Calculations on LiMg₃Sc₄Pt₄ (P-1) with LDA (remark: doubtful: it includes the strain energy of another functional's geometry) yield a formation energy referenced to the Cmcm phases of MgScPt and LiScPt of 2.462 meV/atom. With LDA, we obtain for LiMgSc2Pt2 (P-1) (remark: doubtful: it includes the strain energy of another functional's geometry) a formation energy referenced to the Cmcm phases of MgScPt and LiScPt of -2.369 meV/atom.